DFT results

According to rev-vdW-DF2, COOH adsorbed on the (111) face of iridium with an existing adlayer of 1.9 EtCp/nm² (1.61 nm² cell) (remark: this method missed its lab check on clean surfaces) has a formation energy relative to H<sub>2</sub>O(g), CH<sub>4</sub>(g) and H<sub>2</sub>(g) of 1.06 eV.